Calculated properties

- triclinic CaLa₃Pt₂Si₂ [P1]: BLYP (remark: doubtful: it includes the strain energy of another functional's geometry) energy of formation -0.91 eV per atom
- monoclinic C₈H₂F₄Se₄ [C2/m], at 4.5 GPa: HSE06+D3 volume 14.6 Å³ per atom
- TiRu6Si5 [Cmmm]: PET-OMat-S (machine-learned potential) energy of formation -0.69 eV per atom
- Zr4HfSiN2 [P-6m2], -1.2% biaxial strain in the (0001) plane: r²SCAN volume 16.4 Å³ per atom
- tetragonal AgHgRbSe₂ [I4̄m2]: PET-OMAD-S (machine-learned potential) volume 26.4 Å³ per atom
- orthorhombic B₄MgSi [Cmmm]: HSE06 (remark: doubtful: it includes the strain energy of another functional's geometry) energy of formation 0.19 eV per atom
- Si3Nb2C2N3 [R3m], at 16 GPa: r²SCAN density of states within about 0.2 eV of the Fermi level 0.183 states/eV per atom
- cubic Laves phase Co₂Zr, +0.5% biaxial strain in the (001) plane: PBEsol+DMFT largest lasting moment of a d shell in the paramagnet 0.236 μB, largest instantaneous moment of a d shell 1.483 μB, mass enhancement of the quasiparticles 1.428